Calculated properties

Within AM05, the (110) surface of FeNi₂ intermetallic (space group I4/mmm) (8.9 Å film) (remark: doubtful: it includes the strain energy of another functional's geometry) is found to have a specific surface energy of 2.90 J/m^2.

The (112̄0) surface of NiZnSe₂ (nickel zinc selenide) (space group R3̄m) (7.2 Å film) was studied in r²SCAN, where its electron work function equals 4.76 eV.

Within PBE+D3(BJ), ordered CuS₀.₅Te₀.₅ (space group P4mm) (remark: without LO-TO splitting) is found to have a highest-frequency Γ mode without LO–TO splitting of 288 cm-1.

A (001)-oriented film of Zr₂Ag intermetallic (about 12 Å thick, with Ti for the outermost Zr) was studied in WC, where its highest spin magnetic moment among all atomic sites equals 1.757 μB.

Within GGA-PBE, ordered W₀.₅Mo₀.₅(010) surface (space group Cmmm) (6.7 Å film) is found to have a density of states within about 0.2 eV of the Fermi energy of 0.909 states/eV per atom.

A neutral missing selenium atom (site 1 of 2) in γ-indium monoselenide (space group R3m) (28-atom cell) was studied in r2SCAN+rVV10, where its calculated maximum gap around the Fermi energy equals 0.844 eV and its calculated E_LUMO − E_HOMO equals 0.844 eV. Experiment gives undoped InSe (γ, R3m) a band gap of 1.26 eV (single crystal, 300 K, direct).

Within r²SCAN, Zn₄MgS₄Se(112̄0) surface (space group R3m) (7.7 Å film) is found to have a valence band maximum below the vacuum level of 6.23 eV.

RbCsClI(112̄0) surface (space group R3m) (10.2 Å film) was studied in GGA-PBEsol (remark: doubtful: it includes the strain energy of another functional's geometry), where its specific surface energy equals 0.16 J/m^2.